Simulation summary

Calculations on Ba2N2Cl (space group C2/c, no. 15) with r2SCAN yield a density of states N(E) averaged over approximately EF ± 0.2 eV of 0.435 states/eV per atom.
With r²SCAN+SOC, we obtain for NbTi4C4 (space group I4/m, no. 87) a density of states N(E) averaged over approximately EF ± 0.2 eV of 0.400 states/eV per atom.
With r2SCAN, we obtain for Cr3Si-type PtV3 (+1.5% uniaxial strain along [110], other dimensions held) a density of states N(E) averaged over approximately EF ± 0.2 eV of 1.384 states/eV per atom, an E_strained − E_unstrained of 3.537 meV atom⁻¹ and a tension-positive uniaxial stress of 5.362 GPa.
With optB86b-vdW, we obtain for WNb3 (space group Pm-3n, no. 223) (+3.38% shear strain between [001] and [110]) a density of states N(E) averaged over approximately EF ± 0.2 eV of 1.207 states/eV per atom, an E_strained − E_unstrained of -0.181 meV atom⁻¹ and a shear stress of 0.108 GPa.
With vdW-DF3-opt2, we obtain for Nb3Sc2Zn (space group P4/mmm) (on the lattice of Zr3Sc2Zn) a density of states N(E) averaged over approximately EF ± 0.2 eV of 1.156 states/eV per atom.
With LDA, we obtain for PbSi7 (space group Cmm2, no. 35) a density of states N(E) averaged over approximately EF ± 0.2 eV of 0.104 states/eV per atom.
With r²SCAN-L, we obtain for Zn2GaZr (space group I4/mmm, no. 139) a density of states N(E) averaged over approximately EF ± 0.2 eV of 0.577 states/eV per atom and a mean magnitude of the group velocity on the Fermi surface of 5.311 10⁵ m/s.
Calculations on gamma''-Ni3Nb (+1% uniaxial strain along [001]) with r2SCAN yield a density of states N(E) averaged over approximately EF ± 0.2 eV of 0.397 states/eV per atom, a mean magnitude of the group velocity on the Fermi surface of 4.206 10⁵ m/s, an E_strained − E_unstrained of 0.826 meV atom⁻¹ and a tension-positive uniaxial stress of 2.189 GPa.